Simulation summary

formula	space group	case	method	remark	result	expt.
(110)-oriented CsCl-type CuGd surface	-	top layer CuGd, then CuGd	r2SCAN	-	WF 3.18 eV	-
C54 titanium disilicide	Fddd	single tellurium impurity atom	r2SCAN	it replaces Si; with a chemical potential of 0.0 eV for the replaced atom	solution energy relative to the elemental solute 1.25 eV	-
(001)-oriented tetragonal AlMnSi surface	I4mm	top layer Si, then Mn, from the bulk band edges	HSE06	-	VBM depth below vacuum 5.78 eV	-
hexagonal Ni2P (dinickel phosphide)	P-62m	-	r2SCAN	-	ΔH_f -0.49 eV per atom	formation enthalpy = -44 kcal/mol (298 K)
TaRhSn	F-43m	(331) surface, ending in half a plane of Ta over Sn, from the bulk band edges	HSE06	-	E_vac − E_CBM 3.23 eV	-
trigonal Ti3SBr4Cl3	P3	-	r2SCAN+U+rVV10	-	energy cost of exfoliation per unit area (ΔE_exf) 13.2 meV/Å²; energy cost per atom of exfoliating a layer 55 meV atom⁻¹; work function difference ΔΦ between the two faces of the monolayer 0.26 eV; monolayer total magnetic moment 3 μB per formula unit; single-layer thickness (outermost atoms, center to center) 2.99 angstrom	-
sinoite (disilicon dinitride oxide)	-	vanadium replacing Si	r2SCAN with HSE06 band edges	-	luminescence band width at room temperature for capture of a hole by the defect with charge -1 0.72 eV	-
cubic C (carbon)	Fd-3m	(V_C + H_i) complex	HSE06	-	total magnetization for charge state q = +1 0 μ_B; total magnetization for charge state q = 0 1 μ_B; total magnetization for charge state q = -1 2 μ_B; total magnetization for charge state q = -2 1 μ_B	-
rhombohedral ordered Cd0.5Zn0.5Se	R3m	In_Cd, at the chemical potential limit most favorable to the defect	r2SCAN+rVV10 with HSE06 band edges	-	defect formation enthalpy with the Fermi energy at midgap -0.34 eV	-
chalcopyrite cadmium silicon arsenide	-	In_Cd	r2SCAN with HSE06 band edges	further charges may be stable	(+1/0) charge transition level above the VBM 1.42 eV; (+1/0) charge transition level below the CBM 0.01 eV	-
EuCuP	P63/mmc	(10-11) surface, ending in half a plane of Eu over Cu	r2SCAN	-	surface energy σ 1.11 J/m2	-
orthorhombic CuBSe2	Pna2_1	Mg_Cu, at the chemical potential limit most favorable to the defect	r2SCAN with HSE06 band edges	-	E_f(q = +1, E_F = E_VBM) 0.68 eV; E_f(q = 0, E_F = E_VBM) 3.07 eV; E_f(q = -1, E_F = E_VBM) 4.71 eV	-
Al2Se3	Cc	Al on Se's site, site 4a at 0.15 0.25 0.89, in the growth that favours it most	r2SCAN+rVV10 with HSE06 band edges	further charges may be stable	E_f(q = +3, E_F = E_VBM) -0.23 eV; E_f(q = +2, E_F = E_VBM) 0.21 eV; E_f(q = +1, E_F = E_VBM) 0.93 eV; E_f(q = 0, E_F = E_VBM) 2.26 eV; E_f(q = -1, E_F = E_VBM) 3.90 eV; E_f(q = -2, E_F = E_VBM) 7.17 eV	-
La3Pd2CuIn3	P-62m	(11-21) surface, ending in half a plane of CuIn over La	r2SCAN	-	WF 3.43 eV	-
(20-1)-oriented monoclinic Ta2MnSe4 surface	C2/m	top layer Se, then Se and Ta	r2SCAN	-	WF 4.62 eV	-
(111)-oriented orthorhombic NiPt2Ge surface	Fmmm	top layer Pt, then PtGe	r2SCAN	-	Δz of surface Pt (positive away from the slab center) -0.14 angstrom	-
tetragonal ZnBa2F6	I4/mmm	H_i	HSE06	-	(+1/-1) charge transition level above the VBM 4.55 eV; (+1/-1) charge transition level below the CBM 2.78 eV	-
orthorhombic AlOCl (aluminium oxychloride)	Pca2_1	-	HSE06	-	theoretical electronic band gap of a single layer 5.89 eV	-
Ga1.75Ag0.25O3	C2/m	random alloy	HSE06	-	theoretical VBM–CBM gap 1.35 eV	-
(101)-oriented chalcopyrite-type silver iron sulfide surface	-	top layer a half-occupied layer of S, then Fe	r2SCAN	-	Δz of surface S (positive away from the slab center) 0.20 angstrom	-
tetragonal WO3 (tungsten(VI) oxide)	P-42_1m	Ni_W	DD-RSH-CAM	The perfect crystal gains by a distortion that a defect or a carrier set off in another calculation, so it is probably unstable at 0 K, and these numbers are for the undistorted form	(-2/-4) charge transition level above the VBM 2.25 eV; (-2/-4) charge transition level below the CBM 1.14 eV	-
tetragonal AgBaSeF	P4/nmm	V_Se	r2SCAN with HSE06 band edges	-	(+2/+1) charge transition level above the VBM 0.66 eV; (+2/+1) charge transition level below the CBM 1.60 eV; (+1/0) charge transition level above the VBM 0.68 eV; (+1/0) charge transition level below the CBM 1.58 eV	-
Ti0.25Hf0.75B2	P6/mmm	random alloy	r2SCAN	-	ΔH_f -1.06 eV per atom	-
Rh8Zn5B4	Cmmm	(110) surface, ending in Rh over Zn	r2SCAN	-	WF 4.43 eV	-